Calculated properties

At the r2SCAN level, MgNa2BrClI2 (Immm) shows a hole effective mass mh* harmonically averaged over directions of 1.088 m₀.